DFT results

At the r2SCAN level, RhIrPt6 (space group P4/mmm) shows an imaginary part of the interband dielectric function at 0.5 eV of 118, an imaginary part of the interband dielectric function at 0.75 eV of 66, an imaginary part of the interband dielectric function at 1 eV of 50, an imaginary part of the interband dielectric function at 1.25 eV of 40, an imaginary part of the interband dielectric function at 1.5 eV of 34 and an imaginary part of the interband dielectric function at 2 eV of 22.
At the r2SCAN level, Sc<sub>4</sub>Mg<sub>3</sub>Hf (space group P4/mmm, no. 123) shows a reflectance (λ = 450 nm) of 51 %, a reflectance (λ = 550 nm) of 52 %, a reflectance (λ = 633 nm) of 58 % and a reflectance (λ = 650 nm) of 59 %.
According to r2SCAN, YMg2Pt9 (space group P4/mmm) has a V<sub>zz</sub>(Y) of -0.28 ×10²¹ V/m², an EFG asymmetry (Y) of 0.00, a V<sub>zz</sub>(Mg) of -0.11 ×10²¹ V/m², an EFG asymmetry (Mg) of 0.00, a magnitude of e²qQ/h at the Mg site of 0.526 MHz and a max. NQR freq. (Mg) of 0.158 MHz.
According to r2SCAN+rVV10, Fr<sub>2</sub>PaPo<sub>3</sub> (space group C2/m, no. 12) has an absolute value of the spin moment μ<sub>S</sub> at the Pa site (SOC included) of 1.05 μB.
At the r2SCAN+rVV10 level, Sr<sub>2</sub>SnN (space group Cmcm, no. 63) shows an imaginary part of the interband dielectric function at 3 eV of 8.6 and an imaginary part of the interband dielectric function at 5 eV of 5.4.
At the r2SCAN level, Co<sub>2</sub>NiAlC (space group P4/mmm, no. 123) shows a minimum Co–C interatomic distance of 1.86 Å, a minimum Ni–C interatomic distance of 1.87 Å and a minimum Ni–Al interatomic distance of 2.63 Å.
According to r2SCAN, Ca<sub>2</sub>Ag<sub>3</sub>AlGe<sub>4</sub> (space group P-4m2, no. 115) has a reflectance (λ = 450 nm) of 48 %, a reflectance (λ = 550 nm) of 42 %, a reflectance (λ = 633 nm) of 48 % and a reflectance (λ = 650 nm) of 50 %.
According to r2SCAN, Mg<sub>2</sub>Ni<sub>3</sub>Si<sub>5</sub> (space group Cmc2<sub>1</sub>, no. 36) has an electron occupation of the 3d subshell per nickel atom of 8.9, a barycentre of the filled part of the Ni 3d band referenced to the Fermi energy of -2.89 eV, an electron occupation of the 3p subshell per silicon atom of 3.1 and a barycentre of the filled part of the Si 3p band referenced to the Fermi energy of -4.46 eV.
At the r2SCAN level, HfNiAl<sub>2</sub> (space group Cmcm, no. 63) shows a lightness (L*) of 78, a CIELAB red-green coordinate a* of -2, a b* of 7 and a C*<sub>ab</sub> of 7.
At the r2SCAN level, Hf₄InSiC₂ (space group P-6m2) shows an imaginary part of the interband dielectric function at 0.5 eV of 42, an imaginary part of the interband dielectric function at 0.75 eV of 29, an imaginary part of the interband dielectric function at 1 eV of 29, an imaginary part of the interband dielectric function at 1.25 eV of 27, an imaginary part of the interband dielectric function at 1.5 eV of 24 and an imaginary part of the interband dielectric function at 2 eV of 19.
At the r2SCAN level, Ba<sub>2</sub>YHO<sub>3</sub> (space group P4/nmm, no. 129) shows an E<sub>f</sub> of -2.73 eV per atom.
At the r2SCAN+rVV10 level, the 121Sb Mössbauer parameters of CsCl-type erbium antimonide shows an isomer shift (IS) at the Sb site relative to InSb of 0.41 mm/s and a Mössbauer quadrupole coupling of antimony of 0.00 mm/s.